Computed values

clean copper (100) surface, ordered monolayer of the carboxylic acid C13H26O2 (R-COOH → RCOO* + ½ H2, R = dodecyl), grafting density 3.94 molecules/nm², 1 per simulation cell
functional: rev-vdW-DF2
n(gauche) for the tail bonds: 0 per cell
average number of bonds to the surface: 3 per molecule
average O(molecule)–Cu(surface) bond distance: 2.07 angstrom

clean tungsten (110) surface, ordered monolayer of the amine C12H27N (R-NH2 → RNH2*, R = dodecyl), grafting density 3.54 molecules/nm², 1 per simulation cell
functional: rev-vdW-DF2
n(gauche) for the tail bonds: 0 per cell
average number of bonds to the surface: 1 per molecule
molecule–substrate bond length d(N–W): 2.31 angstrom

clean molybdenum (110) surface, ordered monolayer of the thiol C8H18S (R-SH → RS* + ½ H2, R = octyl), grafting density 3.58 molecules/nm², 1 per simulation cell
functional: rev-vdW-DF2
n(gauche) for the tail bonds: 0 per cell
average number of bonds to the surface: 3 per molecule
average S(molecule)–Mo(surface) bond distance: 2.47 angstrom

adsorbate-free anatase TiO2(101), ordered monolayer of the phosphonic acid C10H6F17O3P (R-PO(OH)2 → RPO3H* + H*, R = 1H,1H,2H,2H-perfluorodecyl, H* on a surface anion), grafting density 2.07 molecules/nm², 2 per simulation cell
functional: rev-vdW-DF2
n(gauche) for the tail bonds: 0 per cell
average number of bonds to the surface: 2 per molecule
average O(molecule)–Ti(surface) bond distance: 2.02 angstrom

HfO2(-111) (monoclinic, clean surface), ordered monolayer of the thiol C11H25NS (R-SH → RS* + H*, R = 11-aminoundecyl, H* on a surface anion), grafting density 2.29 molecules/nm², 1 per simulation cell
functional: rev-vdW-DF2
n(gauche) for the tail bonds: 0 per cell
average number of bonds to the surface: 2 per molecule
average S(molecule)–Hf(surface) bond distance: 2.73 angstrom

Al2O3(0001) (α phase, clean surface), ordered monolayer of the amine C18H39N (R-NH2 → RNH2*, R = octadecyl), grafting density 5.11 molecules/nm², 1 per simulation cell
functional: rev-vdW-DF2
n(gauche) for the tail bonds: 0 per cell
average number of bonds to the surface: 1 per molecule
molecule–substrate bond length d(N–Al): 2.03 angstrom

bare Ru(0001), ordered monolayer of the carboxylic acid C13H23F3O2 (R-COOH → RCOO* + ½ H2, R = 12,12,12-trifluorododecyl), 4.54 molecules per nm², 2 per cell
functional: rev-vdW-DF2
n(gauche) for the tail bonds: 0 per cell
average number of bonds to the surface: 2 per molecule
average O(molecule)–Ru(surface) bond distance: 2.09 angstrom

WO3(001) (monoclinic, clean surface), ordered monolayer of the sulfonic acid C10H5F17O3S (R-SO3H → RSO3* + H*, R = 1H,1H,2H,2H-perfluorodecyl, H* on a surface anion), grafting density 1.84 molecules/nm², 1 per simulation cell
functional: rev-vdW-DF2
remark: protons moved, so the layer isn't quite the equation's product
n(gauche) for the tail bonds: 0 per cell
average number of bonds to the surface: 1 per molecule
molecule–substrate bond length d(O–W): 2.25 angstrom